Crystal  Case  Theory  Remark  O 1s binding energy shift without final-state effects, relative to the O average in the defect-free film [eV]  Initial-state chemical shift of the O 1s XPS binding energy from the same atom's defect-free value [eV]
amorphous indium-zinc oxide (2:1 In:Zn)  O atom (bonded to 3 In and 1 Zn; 3.78 Å from the defect) at interstitial H (charge -1; as H on metal; nearest metals In at 1.8 Å, In at 1.8 Å, In at 3.2 Å, In at 3.5 Å and In at 3.6 Å)  r2SCAN meta-GGA  not checked against measurements; a learned potential made the glass; usually not the lowest form at this charge; includes a lasting rearrangement of the glass; without the cell's charged background, about 0.2 eV higher per unit of positive charge; with the core hole its sign may differ  -0.26  0.11